Task: estimate the PBEsol result for IrCo2Ni8 (C2/m).
Answer: distance from nickel to the closest atom in its first coordination shell 2.412 Å and distance from nickel to the furthest atom in its first coordination sphere 2.551 Å

Q: What does r2SCAN give for Ni2AgCu2Al5 (C2/m)?
A: The distance from nickel to the closest atom in its first coordination shell is 2.380 Å and the distance from nickel to the furthest atom in its first coordination sphere is 2.765 Å.

Q: What does r2SCAN give for NiAl2 (C2/m)?
A: The distance from nickel to the closest atom in its first coordination shell is 2.446 Å and the distance from nickel to the furthest atom in its first coordination sphere is 2.914 Å.

Q: What does r2SCAN give for La3Ni4Ga2 (C2/m)?
A: The distance from nickel to the closest atom in its first coordination shell is 2.428 Å and the distance from nickel to the furthest atom in its first coordination sphere is 3.204 Å.

Q: What does r²SCAN+rVV10 give for NiTa2Se6 (C2/m)?
A: The distance from nickel to the closest atom in its first coordination shell is 2.313 Å and the distance from nickel to the furthest atom in its first coordination sphere is 2.326 Å.

Q: What does PBEsol give for Co4NiCu5 (Cm)?
A: The distance from nickel to the closest atom in its first coordination shell is 2.439 Å and the distance from nickel to the furthest atom in its first coordination sphere is 2.517 Å.

Task: estimate the r2SCAN result for Ru2Co3Ni (Pm).
Answer: distance from nickel to the closest atom in its first coordination shell 2.463 Å and distance from nickel to the furthest atom in its first coordination sphere 2.627 Å

Task: estimate the r²SCAN+rVV10 result for NiPS3 (C2/m).
Answer: distance from nickel to the closest atom in its first coordination shell 2.443 Å and distance from nickel to the furthest atom in its first coordination sphere 2.448 Å

Task: estimate the PBEsol result for Fe2Co5Ni5 (C2/m).
Answer: distance from nickel to the closest atom in its first coordination shell 2.426 Å and distance from nickel to the furthest atom in its first coordination sphere 2.483 Å

Q: What does r2SCAN give for Mo5Ru3Ni2 (Cm)?
A: The distance from nickel to the closest atom in its first coordination shell is 2.528 Å and the distance from nickel to the furthest atom in its first coordination sphere is 2.928 Å.

Task: estimate the r2SCAN result for RuNi2Cu3 (Pm).
Answer: distance from nickel to the closest atom in its first coordination shell 2.473 Å and distance from nickel to the furthest atom in its first coordination sphere 2.579 Å